Simulation summary

Compound & Symmetry & Method & Result \\
\hline
AlBP$_{2}$ & I$\bar{4}$2d & r2SCAN+rVV10 & G 85 GPa; Young's modulus (Y) 206 GPa \\
Cu2Pd3O5 & P42/m & r2SCAN+U & bulk modulus B 173 GPa \\